r2SCAN+rVV10 predicts that EtSH adsorbed on bare Si(100), with buckled dimers (p(2×2)) (coverage 0.85 per nm², reacted: split into C2H5S (on Si) and H (on Si), 1 S-H bond opened) (remark: this method missed its lab check; other products may be lower) has a reactive adsorption energy from the gas (negative if exothermic) of -2.79 eV.